First-principles data

| Formula | Space group | Theory | Nearest-neighbour Ru–P distance [Å] | Nearest-neighbour Pr–P distance [Å] | Nearest-neighbour Pr–Ru distance [Å] |
|---|---|---|---|---|---|
| Ru19Pr5P12 | P-62m | r2SCAN | 2.25 | 3.01 | 3.07 |